{"formula": "Cs2Se3(1 0 0) slab", "sg": "Cmc2_1", "case": "12.2 Å thin film", "xc": "PW91", "ionization energy [eV]": 4.47}
{"formula": "ordered NbAs0.5P0.5(0 1 0) slab", "sg": "Imm2", "case": "3.4 Å thin film", "xc": "GGA-PBEsol", "ionization energy [eV]": 4.92}
{"formula": "RhCuAl4", "sg": "I422", "case": "(100) surface, 9.0 Å film", "xc": "GGA-PBEsol", "mean distance to the nearest neighbour [Å]": 2.477, "distance between the film's outermost nuclei [Å]": 7.568, "shortest distance between two atoms [Å]": 2.440}
{"formula": "In9Al2GaSe12", "sg": "P31m", "xc": "MACE-MPA-0+D3(BJ) (machine-learned potential)", "energy of formation [eV/atom]": -0.53}
{"formula": "CaF2", "sg": "Fm-3m", "case": "S atom occupying a F lattice site, on 1 of 32 sublattice sites", "xc": "r²SCAN", "lattice constant a [Å]": 5.501, "mean distance from the doped site to its 4 nearest neighbours [Å]": 2.640, "change in volume per atom [%]": 3.445}
{"formula": "Nb2MoSi6", "sg": "C222", "xc": "optB86b-vdW", "computed band gap [eV]": 0.00}
{"formula": "Al2InN3(11-20) slab", "sg": "P3m1", "case": "6.5 Å thin film", "xc": "DFT-LDA", "ionization energy [eV]": 5.57}
{"formula": "Na4H3F(1 1 0) slab", "sg": "P4/mmm", "case": "4.8 Å thin film", "xc": "HSE06@PBE", "ionization energy [eV]": 5.02}
{"formula": "VSe2", "sg": "P-3m1", "case": "sheet, 4 layers", "xc": "vdW-DF-cx", "remark": "not the ground state", "net moment [μB/atom]": 0.03}
{"formula": "Ni2Pt", "sg": "P-3m1", "case": "neutral Ni-on-Pt antisite, 27-atom supercell", "xc": "GGA-PBE", "mean outward shift of the defect site's first shell of neighbours [Å]": -0.030, "largest shift of a host atom [Å]": 0.034}
{"formula": "Sn3Se2S4", "case": "sheet", "xc": "DFT-LDA", "ionization energy [eV]": 6.70}
{"formula": "MoAsI", "sg": "R3m", "case": "isolated sheet, 2-layer-thick film", "xc": "DFT-LDA", "density of states within about 0.2 eV of the Fermi level [states/eV per atom]": 0.576}
{"formula": "Al4NiPt3", "sg": "R3", "case": "neutral B interstitial, biaxial ε∥ = -0.5% in (0001) ({111} in cubic indices), 32 atoms/cell", "xc": "GGA-PBEsol", "density of states within about 0.4 eV of the Fermi level [states/eV per atom]": 0.196}
{"formula": "In4N2PSb", "sg": "P1", "case": "neutral P-site vacancy, 32-atom supercell", "xc": "GGA-PBEsol", "density of states within about 0.4 eV of the Fermi level [states/eV per atom]": 0.167}
{"formula": "rock-salt MgS", "case": "neutral Mg-site vacancy, 54-atom supercell", "xc": "PBE+D3(BJ)", "largest spin moment on one atom [μB]": 0.002}
{"formula": "InMgAg4La2", "sg": "P4/mmm", "xc": "r²SCAN", "density [g/cm³]": 7.486, "mean distance to the nearest neighbour [Å]": 3.118, "mean distance from In to its 8 nearest neighbours [Å]": 3.143, "mean distance from Mg to its 8 nearest neighbours [Å]": 3.110}
{"formula": "TiNb2Mo4", "sg": "Cm", "xc": "GGA-PBEsol", "density of states within about 0.4 eV of the Fermi level [states/eV per atom]": 0.837}
{"formula": "ordered InBr0.5I0.5(0 1 0) slab", "sg": "Amm2", "case": "11.6 Å thin film", "xc": "GGA-PBE", "electron affinity [eV]": 3.59}
{"formula": "2H delafossite InCuO2(11-20) slab", "case": "5.0 Å thin film", "xc": "GGA-PBE", "mean distance to the nearest neighbour [Å]": 1.898, "distance between the film's outermost nuclei [Å]": 3.337, "shortest distance between two atoms [Å]": 1.813}
{"formula": "PtFeGeSi", "sg": "P2_1", "xc": "GGA-PBEsol", "remark": "doubtful", "computed band gap [eV]": 0.00}
{"formula": "C11b MoSi2", "xc": "GGA-PBE", "density of states within about 0.4 eV of the Fermi level [states/eV per atom]": 0.117}
{"formula": "Cu4NaSb2(11-20) slab", "sg": "R-3m", "case": "4.3 Å thin film", "xc": "r²SCAN", "density of states within about 0.2 eV of the Fermi level [states/eV per atom]": 0.316}
{"formula": "Zn2CdMgO4", "sg": "I4/mmm", "xc": "GGA-PBEsol", "shear modulus (Hill average) [GPa]": 71.12, "Young's modulus (Hill average) [GPa]": 186.8, "highest zone-centre vibration of the computed cell [cm⁻¹]": 537.2}
{"formula": "SnZn2Na4GeO8", "sg": "P-1", "xc": "GGA-PBE", "volume [Å³/atom]": 11.4}